Simulation summary

Crystal  Symmetry  Method  Result
Co2SbOF5  P-1, triclinic  r2SCAN+U  net magnetic moment μ 0.0 μ_B/atom
KAs4O6F  C2/m, monoclinic  r2SCAN+rVV10  ρ 3.92 g/cm^3; cohesion energy 4.14 eV per atom